Calculated properties

LDA predicts that trigonal HfFeS2 (space group P-31m) (remark: not the ground state; doubtful: it includes the strain energy of another functional's geometry) has an E_mix (ref. HfS and FeS, both P63/mmc) of 186.8 meV/atom. AM05 predicts that trigonal Hf5FeS6 (space group P-31m) (remark: not the ground state; doubtful: it includes the strain energy of another functional's geometry) has an E_mix (ref. HfS and FeS, both P63/mmc) of 53.91 meV/atom.